Simulation summary

| formula | space group | system | functional | remark | result |
|---|---|---|---|---|---|
| lanthanum(III) tungstate(1 1 -1) surface | C2/c | half a plane of O termination above O, O, WO, half a plane of O and La, from the bulk band edges | r2SCAN | - | valence band maximum below the vacuum level 8.77 eV |
| Ca3IrO6(0 0 1) surface | P2_1/c | O termination above O and CaIr and, on the other side, O termination above 2 Ca | r2SCAN | - | average surface energy 1.22 J m-2; occupied surface-state level above the bulk VBM 0.36 eV; mean tensile surface stress τ (in-plane average) 0.1 N/m |
| MgCdTe2 | P3m1 | F-for-Te substitution, growth environment in which the defect forms most readily, lattice site 1b (1/3, 2/3, 0.12) | r²SCAN+rVV10 with HSE06 band edges | - | formation energy at the VBM for charge state +1 0.69 eV; formation energy at the VBM for charge state 0 2.56 eV; formation energy at the VBM for charge state -1 3.83 eV |
| wurtzite gallium mononitride | - | In-for-Ga substitution next to a Zn-for-Ga substitution | HSE06 | - | total magnetic moment in charge state 0 1 μB; total magnetic moment in charge state -1 0 μB |
| Ca6Ag16N | Im-3m | (100) surface, ending in half a plane of Ca2Ag4 over 4 Ag | r2SCAN | - | azimuthally averaged tensile surface stress 1.0 N/m |
| MgSe2O5 | Pbcn | interstitial O | DD-RSH-CAM | further charges may be stable | (0/2-) CTL above the VBM 3.38 eV; (0/2-) CTL below the CBM 2.45 eV |
| MgHf2O5 | Cmcm | Mg-site vacancy | HSE06 | - | (-/2-) CTL above the VBM 1.76 eV; (-/2-) CTL below the CBM 4.69 eV |
| spinel Y2MgS4 | - | Mg-on-Y antisite | r²SCAN with HSE06 band edges | - | unpaired-spin count for q = +2 1; unpaired-spin count for q = +1 0.00; unpaired-spin count for q = 0 1; unpaired-spin count for q = -1 0.00 |